According to r2SCAN+U, CrIn2O3 in P1 (remark: the magnetic order is undecided) has a total magnetic moment per atom of 0.10 Bohr magnetons per atom.
According to r2SCAN+rVV10, GaSiAsO5 in Cmcm has a total magnetic moment per atom of 0.00 Bohr magnetons per atom.
According to r2SCAN+rVV10, VMn2S4 in Cmmm has a total magnetic moment per atom of 0.00 Bohr magnetons per atom.
At the r2SCAN+rVV10 level, NiCoSnS4 in Imma shows a total magnetic moment per atom of 0.14 Bohr magnetons per atom.